DFT results

Crystal	Symmetry	System	Method	Remark	Result
non-crystalline SiO2 carrying 4.1 Si-CH3 terminations per nm² of surface	-	C atom (in a molecule with no bond to the surface; bonded to N and 2 C; C-N 1.38 Å, C-C 1.40 to 1.41 Å) of intact adsorbed benzotriazole, adsorbed at an areal density of 0.69/nm²	r²SCAN ΔSCF on r²SCAN+rVV10 geometries	its lab check passed, but had no case like this; one small patch, and a learned potential made the glass	carbon 1s ionisation energy referred to the adsorbate-free surface's vacuum level after calibration against a single measured line 289.97 eV
rhombohedral BaTiO3	R3m	interstitial As	r²SCAN with HSE06 band edges	a lower state may be missing; the host's gap is unsure	(+3/+1) defect level above the top of the valence band 3.06 eV; (+3/+1) defect level below the bottom of the conduction band 0.90 eV; (+1/-1) defect level above the top of the valence band 3.19 eV; (+1/-1) defect level below the bottom of the conduction band 0.77 eV
β-Si3N4 (0001) facet functionalized with NH2 at 6.0/nm² and NH at 6.0/nm²	-	C atom (in C8H10O2Ru; bonded to 3 H and C; one of 2 alike) of the adsorbed product of the step Ru(dmbd)(CO)3 → Ru(dmbd)(CO)2* + CO (dmbd = 2,3-dimethylbutadiene), adsorbed at an areal density of 0.67/nm²	PBEsol ΔSCF on r²SCAN+rVV10 geometries	not checked against measurements; the product may have lower forms	core-level C 1s binding-energy shift (relative to C bonded to 3 H and C in gaseous Ru(dmbd)(CO)3) -1.67 eV
Cl_O defect in amorphous InGaZnO4 with a low mass density of 5.53 g cm⁻³	-	E_F = E_CBM, μ referenced to ½Cl2 and ½O2	HSE06 (relaxed in HSE06)	a learned potential made the glass; not checked against measurements	σ of the defect formation energy E^f over all sampled sites for q = +1 0.55 eV
bare Mo(110)	-	reaction Mo(NtBu)2(NMe2)2 → Mo(NtBu)(NMe2)2* + NtBu* (Mo(NtBu)2(NMe2)2 = bis(tert-butylimido)bis(dimethylamido)molybdenum) at a full inhibitor layer of acetylacetone (enol) (bound by Hacac → C5H7O2* + ½ H2; 3.3 per nm²), less one molecule per cell,, 1.54 nm² cell	optB88-vdW//r²SCAN+rVV10	not checked against measurements; from a constrained structure, not a true saddle; its electronic state is in doubt	transition-state energy relative to the separated reactants 3.75 eV; reaction barrier from the adsorbed state 4.89 eV; transition-state energy difference between the inhibited and uninhibited surfaces (inhibited − uninhibited, each at its best site) 7.97 eV
bilayer of WSSe (S-W-Se from the bottom) on MoSSe (S-Mo-Se from the bottom) in AbA CaC stacking	-	stacking listed bottom to top, anions in uppercase, layers strained to a common in-plane lattice constant	r²SCAN+rVV10	not checked against measurements	total energy relative to the AbA BcB configuration 4.58 meV per unit cell; interlayer distance between facing atomic planes 3.219 Å; electrostatic potential step Δφ across the slab (vacuum above minus below) 1463.1 mV; interlayer shear phonon frequency with the layers treated as rigid 15.8 cm^-1; rigid-layer compressional mode frequency 29.2 cm^-1; electron transfer between the layers (positive when the upper layer gains electrons) -0.07 ×10¹² cm⁻²
ZB gallium(III) arsenide	-	V_Ga, charge -1, spin 1, about C3v symmetry, nucleus: As with 3 Ga at 2.43 Å, 3.63 Å from the atom with the most spin	DD-PBE0 on HSE06 geometries	probably depends on the cell's size	∫(ρ↑ − ρ↓) dV over the atom's Voronoi cell 0.023 electrons
M-phase (P21/c) ZrO2 (101) film with 3 layers of metal ions and vacuum on both sides	-	uncovered surfaces	one-shot HSE06 on r²SCAN+rVV10 orbitals and geometries	not checked against measurements; it may have no barrier to the lower form; only metastable	γ_surf (mean of both faces) 1.79 J/m2; relative energy with the bulk monoclinic (P21/c) phase set to zero 1546.8 meV per cation
CH3NCH2(ads) → CH3NCH(ads) + H(ads) on the Co(0001) surface	-	-	RPBE//rev-vdW-DF2	not checked against measurements	energy of reaction with all species adsorbed separately -0.37 eV
180° ferroelectric domain wall parallel to (110) in the polar orthorhombic (Pca2_1) phase of Hf0.5Zr0.5O2	-	a twin that exchanges a and b, by the operation (b,-a,-c), cations ordered in planes that alternate along c	LDA on r²SCAN+rVV10 geometries	not checked against measurements; the cell's two walls differ	σ_DW 541 mJ/m²; wall-migration barrier for the entire wall advancing one step, each O staying in its own cation tetrahedron 74.3 mJ/m²
ordered Hf0.5Zr0.5O2	Pc	Ag_Hf, polar orthorhombic phase, Hf and Zr in alternate (001) planes, charge -3, atom: Zr with 7 O at 1.99 to 2.35 Å, 3.6 Å from the defect	r2SCAN	-	Zr Bader charge q (ground state) 2.64 e; Bader charge difference Δq of Zr (defective minus pristine crystal) -0.03 e
hydroxylated monoclinic HfO2(-111) surface (2.3 terminal OH/nm², 2.3 bridging OH/nm²)	-	surface Hf atom (bonded to 6 O, and to Br of the adsorbate; 1.5 Å below the adsorbate-free surface's top heavy atom) beside the adsorbed product of the step O-HfBr3* + H2O → O-HfBr2(OH)* + HBr (earlier: HfBr4 binds at O-H and loses Br as HBr), adsorbed at an areal density of 0.76/nm²	r²SCAN ΔSCF on r²SCAN+rVV10 geometries	its lab check passed, but had no case like this; its calibration, in a metal, may not carry over; the product may have lower forms; less sure for a transition metal in a compound	hafnium 4f7/2 ionisation energy referred to the adsorbate-free surface's vacuum level after calibration against a single measured line 21.84 eV
β-Ga2O3	C2/m	As on O's site, on the O site with 4 Ga neighbours at a mean 2.01 Å, net spin 0 μB at charge +5 and 1 μB at charge +4	HSE06	it has rearranged away from the named sites; the same atoms are lower as another defect; one charge is never the lowest (negative U); an unsure charge correction; such energies were too low in their lab check	vertical optical transition energy for electron ionization at q = +4 3.73 eV
loss of one I atom from adsorbed AlClI3 to the Al/Rh-terminated RhAl(110) surface, leaving AlClI2* and I*	-	-	rev-vdW-DF2	this method puts whole depositions too far uphill; a pose with a barely broken bond is lower	energy of reaction with all species adsorbed separately -0.72 eV
Ru_6 on clean RuO2(110)	-	most stable cluster geometry obtained, surface reaction not included	r²SCAN+rVV10	this method missed its lab check; rests on an intact structure that is metastable against reacting with the surface; the slab's magnetism may be an artefact	E_frag (4 + 2 atoms, fragments adsorbed) 2.03 eV; E_frag (3 + 3 atoms, fragments adsorbed) 2.66 eV
missing O atom near the interface of amorphous Al2O3 with amorphous InGaZn4O7	-	0.7 Å into the amorphous Al2O3 from interface 1, total charge +1, reaction: H in the O vacancy → the vacancy + H on a nearby anion	HISS + transition-state theory with a kT/h prefactor	one path at one site in one model; the products have a lower arrangement; not checked against measurements	common logarithm of the zero-point-corrected back-reaction rate in s⁻¹ at 125 °C 3.5; common logarithm of the zero-point-corrected back-reaction rate in s⁻¹ at 400 °C 7.6
Si(001)-2×1 with H background coverage around the reaction site and one Sb surface atom at the nearest like site not bonded to that site	-	reaction Cl* + H* → HCl(g) (recombinative desorption) at neighbouring atoms of two dimers in one row (Si-Cl and Si-H), Sb left uncapped by H, simulation cell 2.36 nm² in area	transition-state theory on HSE06-D3(BJ)//r²SCAN+rVV10	r2SCAN+rVV10 missed its lab check on barriers; the products lie above the transition state	log10(k/s⁻¹) at 400 °C -7.9; log10(k/s⁻¹) at 600 °C -2.9; log10(k/s⁻¹) at 800 °C 0.3; log10(k/s⁻¹) at 1000 °C 2.5
the aqueous equilibrium [VO2(C2H4O2)(H2O)3]⁺ ⇌ [VO(C2H3O2)(OH)2(H2O)] + H2O + H⁺	-	ligand, in any protonation state: acetate	PBE0-D3(BJ)/SMD//B3LYP-D4 with 12 explicit outer waters	the same calculation in ωB97M-V/SMD missed its lab check; the method's mean absolute error on like measurements is 2.2 log units	−log K_a at 25 °C 1.0
amorphous In-Ga-Zn oxide (In:Ga:Zn = 5:1:3)	-	O atom (bonded to 3 In and 1 Zn; 2.98 Å from the defect) at an O vacancy holding two H (charge 0; as two H on metals; the missing O was bonded to 3 In and 1 Zn; nearest metals In at 2.0 Å, In at 2.5 Å, Zn at 2.5 Å, In at 2.7 Å and In at 2.8 Å)	r2SCAN	not checked against measurements; a learned potential made the glass; includes a lasting rearrangement of the glass; with the core hole its sign may differ	O 1s binding energy shift in the initial-state approximation, relative to the O mean in the pristine film -0.02 eV; initial-state O 1s core-level binding energy shift relative to the same atom in the defect-free structure 0.10 eV
gaseous PEt2	-	name: diethylphosphorus	r²SCAN-D4//ωB97X-D3(BJ)	not checked against measurements	vertical ionization potential 8.05 eV; adiabatic IP 7.46 eV; EA_v 0.48 eV; adiabatic EA 0.65 eV; vertical photodetachment energy of the anion 0.70 eV
W at the [1-100](11-23) STGB in hcp Ru (tilt axis [1-100], boundary plane (11-23))	-	one impurity atom per 0.83 nm²	r2SCAN	not checked against measurements; the host has moments that may be an artifact	ΔE_seg,FS from substitutional bulk Ru, minimum-energy site on either fracture surface, negative if bound -0.30 eV
gas-phase dissociative ionization e⁻ + tBuCl → tBu + Cl⁺ + 2 e⁻	-	parent molecule: tert-butyl chloride	PBE0-D3(BJ)//ωB97X-D3(BJ)	-	thermochemical threshold E_th(0 K) 16.44 eV
clean Ge(001)-(2×1)	-	reaction Sn (adatom) + Ge (top layer) → Sn (top layer) + Ge (adatom) (an adatom's exchange into the top layer), 2.56 nm² surface cell	r²SCAN+rVV10	-	zero-point energy correction to the reaction energy -0.01 eV
RuCp2 adsorbed on Ir(111), with a quarter layer of O in fcc hollows (2×2)	-	coverage 0.98 per nm², intact	vdW-DF2	not checked against measurements; partly dissociated, with a bond stretched by over 18%	adsorption energy E_ads (negative = exothermic) -0.69 eV
Re adatom on a free-standing graphene sheet with a C monovacancy edged by 3 N dopants, one on each rim site	-	at its adsorption site	r²SCAN+rVV10	this method missed its lab check	vertical distance from the sheet midplane 1.27 Å
(111) face of silicon with one hydrogen atom chemisorbed on every outermost atom	-	reaction Si-H* + SiH3(NiPr2) → Si-SiH3* + HNiPr2 (ligand exchange on a hydrogen-ended surface), 1.15 nm² supercell	HSE06-D3(BJ)//r²SCAN+rVV10 with a ωB97M-V cluster correction	not checked against measurements; a lower path may exist	reaction barrier with respect to the adsorbed initial state 1.19 eV; transition-state energy relative to the separated reactants 0.68 eV; reverse activation energy relative to the adsorbed products 1.02 eV; overall E_a (max. rise from any state to a later state, incl. desorption) 1.19 eV
one Sc atom on free-standing monolayer h-BN with a six-atom hole (one ring) whose 6 rim atoms each carry one H	-	adatom binding site, substrate supercell of 72 atoms	HSE06+rVV10 on r²SCAN+rVV10 geometries	-	ε_HOMO relative to E_vac on the atom's side -3.67 eV; absolute LUMO level on the vacuum scale, atom side -1.95 eV
monoclinic P21/c Hf0.5Zr0.5O2 doped with 6.25% Ce on the cation sites	-	Hf15Zr15Ce2O64 SQS supercell, one configuration, matched to the polar phase's (111) plane at +3% biaxial strain, own lowest-energy orientation	r²SCAN+rVV10	-	⟨Z*⟩ of Ce 5.56 e; ⟨Z*⟩ of Hf 5.23 e; ⟨Z*⟩ of Zr 5.29 e; ⟨Z*⟩ of O -2.64 e
gaseous HfCl4(py)⁺	-	doublet, cation of: tetrachloro(pyridine)hafnium	ωB97X-D3(BJ)	-	largest angle subtended at Hf by Cl and N 147 °
gaseous Sn(OMe)4	-	name: tetramethoxotin	ωB97X-D3(BJ)	-	net atomic charge of tin in the Hirshfeld scheme 0.80 e; net charge of each methoxo ligand from Hirshfeld analysis -0.20 e
gaseous SnCl4(NCMe)⁺	-	doublet, cation of: (acetonitrile)tetrachlorotin	ωB97X-D3(BJ)	-	net atomic charge of tin in the Hirshfeld scheme 0.63 e; lowest Hirshfeld partial charge on any Cl atom -0.07 e; most positive Hirshfeld charge on a single Cl atom 0.09 e; Hirshfeld charge on the acetonitrile ligand 0.38 e; spin population (Hirshfeld) of the tin atom 0.01; lowest Hirshfeld spin population (N_α − N_β) on one Cl atom 0.00
dissociation of adsorbed AlH3F into adsorbed AlH3 and an adsorbed F atom on Al-terminated γ-TiAl(110)	-	-	RPBE//rev-vdW-DF2	this method puts whole depositions too far uphill; a bond is so stretched that an adsorbate may be little more than its pieces	energy of reaction with all species adsorbed separately 0.74 eV